Calculations on ZrSn3O8 (I-42m) with DFT-r2SCAN (remark: doubtful: the cell and its end members may not have kept one structure) yield a mixing enthalpy with respect to P42/nmc ZrO$_{2}$ and P42/nmc SnO$_{2}$ of -6.730 meV/atom.